Formula & System & Method & Remark & ΔE$_{ads}$ relative to the clean surface (positive = weaker adsorption) [eV] \\
\hline
NH$_2$NH on acac-precovered Ru(0001) (2.5 acac/nm²) & 1.59 nm² cell, acac: acetylacetonate & optB88-vdW//rev-vdW-DF2 & the same calculation in rev-vdW-DF2 missed its lab check on clean surfaces; the clean surface's cell may differ in width & 0.29 \\
MoO$_2$Cl adsorbed on Mo(110) with an Si precoverage of 16.9 nm⁻² & in-plane cell area 1.12 nm² & rev-vdW-DF2 & this method missed its lab check on clean surfaces; an adsorbed state may be short-lived & 1.76 \\
Rh(CH3C(O)CHC(CH2)O)(C2H4)2 adsorbed on Rh(111) precovered with 15.9 Si per nm² & in-plane cell area 1.57 nm² & r²SCAN+rVV10//rev-vdW-DF2 & the same calculation in rev-vdW-DF2 missed its lab check on clean surfaces; the slab's lower magnetic state isn't used; it binds differently on the clean surface & 0.17 \\